DFT results

*SiF3 → *SiF2 + *F over Ru(0001)
functional: harmonic transition-state theory on RPBE//rev-vdW-DF2
200 °C forward rate constant, log10(k/s⁻¹): 1.4
300 °C forward rate constant, log10(k/s⁻¹): 3.4
400 °C forward rate constant, log10(k/s⁻¹): 4.9
log10 of the reverse rate constant in s⁻¹ at 300 °C, per site at unit coverages: 9.3